Computed values

compound; space group; theory; size of the spin polarisation at Fermi level [%]
Zr2Co; I4/mcm; r2SCAN meta-GGA; 15